Calculations on a nitrogen vacancy adjacent to iron replacing gallium in wurtzite GaN (charge +2, spin 2, about Cs symmetry, nucleus: Ga with 4 N at 1.94 to 1.97 Å, 3.03 Å from the atom with the most spin, mean of 2 alike) with r2SCAN on HSE06 geometries (remark: the isotropic part lacks core polarization; in a test radical the isotropic part was over 25% off the all-electron value) yield an isotropic ⁶⁹Ga hyperfine coupling a of 8.44 MHz and an axial ⁶⁹Ga hyperfine coupling b (A∥ = a + 2b) of 1.17 MHz.